Calculated properties

With r2SCAN, we obtain for PtSi (#62) (MnP-type structure, axes b < a < c, in tension along [001], other stresses relaxed) (remark: in r2SCAN the structure is unstable, or nearly so, even before it's strained) a volume change at 1% tensile strain of 0.3 %, a volume change at 2.5% tensile strain of 0.8 %, a volume change at 5% tensile strain of 1.7 %, a volume change at 7.5% tensile strain of 2.6 %, a volume change at 10% tensile strain of 3.4 % and a volume change at 11.2% tensile strain of 3.8 %. With r2SCAN+rVV10, we obtain for MoS2 (P63/mmc) (2H polytype, in tension along [10-10], other stresses relaxed) a volume change at 1% tensile strain of 0.6 %, a volume change at 2.5% tensile strain of 1.5 %, a volume change at 5% tensile strain of 2.9 %, a volume change at 7.5% tensile strain of 4.3 %, a volume change at 10% tensile strain of 5.7 % and a volume change at 12.5% tensile strain of 7.3 %.